{"formula": "short-circuited TiN(111)/Pca2_1-Hf0.5Zr0.5O2(001)/TiN(111) heterostructure with each electrode terminated by its Ti plane", "case": "8 cation planes thick, ordered alloy, rock-salt TiN strained to fit the film, abrupt single-domain model, polarization counted from cubic fluorite, with Zr in place of all the outermost cations at its top interface, polarized away from the top interface", "xc": "RPBE on r²SCAN+rVV10 geometries", "remark": "the same calculation in HSE06 missed its lab check; the film became distorted at an interface", "electron Schottky barrier height with polarization pointing away from the interface [eV]": 0.88, "Φn (P pointing toward the interface) [eV]": 0.32, "hole SBH at the interface on the tail side of the polarization vector [eV]": 3.24, "hole injection barrier at the electrode to which the polarization points [eV]": 3.81}